DFT results

Compound	Symmetry	Case	Method	Remark	Result
trigonal TaMoSSe3	P3m1, No. 156	substitutional Sb impurity at the S site (next to 3 Mo), sublattice concentration 1/6	r2SCAN meta-GGA	-	near-Fermi-level density of states (DOS, window half-width ≈ 0.4 eV) 0.470 states/eV per atom
cubic Fr3IrF6 (110) surface	Fm-3m, No. 225	10.2 Å thick film	DFT (PBEsol)	-	surface energy 0.24 J/m2
monoclinic La2CoAg (010) surface	P21/m, No. 11	8.9 Å thick film	r2SCAN meta-GGA	-	near-Fermi-level density of states (DOS, window half-width ≈ 0.2 eV) 0.792 states/eV per atom
trigonal SrAg2S2	P-3m1, No. 164	-	DFT-LDA	doubtful: it includes the strain energy of another functional's geometry	formation energy -0.95 eV/atom
HfTiW14	Cmmm	-	HSEsol	-	near-Fermi-level density of states (DOS, window half-width ≈ 0.4 eV) 0.389 states/eV per atom
triclinic Mg2Cd4TeSe5	P1, No. 1	-	DFT (PBEsol)	-	formation energy -0.72 eV/atom
trigonal ScMo3Fe8	P3m1, No. 156	neutral vacancy on the Mo sublattice (next to 12 Fe, 3 Mo and 1 Sc), pure-element reservoirs, 36-atom supercell	DFT (PBEsol)	doubtful	defect formation enthalpy ΔHf 3.49 eV
Y2NiN2	I4/mmm	(110) surface, 9.7 Å film	r2SCAN+rVV10	-	near-Fermi-level density of states (DOS, window half-width ≈ 0.2 eV) 0.132 states/eV per atom